According to PBEsol on HSE06 geometries, Ti on Hf's site next to a vacancy of O in HfO2 (Pca21) (charge +1, spin 1/2, on the O site with 4 Hf at a mean 2.18 Å, about C1 symmetry, nucleus: Ti with 6 O at 1.91 to 2.30 Å, part of the defect and with the most spin) (remark: transition-metal guests' couplings missed their lab check; the electron may be partly the host's own; the orbital term is left out, and may be large) has an axial ⁴⁷Ti hyperfine coupling b (A∥ = a + 2b) of 11.4 MHz.

At the PBEsol on HSE06 geometries level, a defect pair of an Al-for-Mg substitution and a Ti-for-Mg substitution (Al_{Mg}–Ti_{Mg}) in rocksalt MgO (charge 0, spin 3/2, about C2v symmetry, nucleus: Ti with 6 O at 2.23 to 2.24 Å, part of the defect and with the most spin) (remark: transition-metal guests' couplings missed their lab check; not a gapped ground state in this method; the orbital term is left out, and may be large) shows an axial ⁴⁷Ti hyperfine coupling b (A∥ = a + 2b) of -0.81 MHz.

At the r2SCAN on HSE06 geometries level, a defect pair of a Ti-for-Al substitution and the H interstitial (Ti_{Al}–H_{i}) in 2H-AlN (charge -2, spin 1, about Cs symmetry, nucleus: Ti with 1 H at 1.76 Å and 4 N at 2.11 to 2.19 Å, part of the defect and with the most spin) (remark: transition-metal guests' couplings missed their lab check; the orbital term is left out, and may be large; in a test radical the isotropic part was over 25% off the all-electron value) shows an axial ⁴⁷Ti hyperfine coupling b (A∥ = a + 2b) of -1.39 MHz.